Simulation summary

1. C$_{12}$H$_{11}$ClN$_4$O$_2$ in P$\bar{1}$: r2SCAN+rVV10 shifted to the HSE06 gap RI at 589 nm (vibration direction 31° from b) 1.50, refractive index (589 nm, 56° from c) 1.87, refractive index (589 nm, 39° from c) 2.21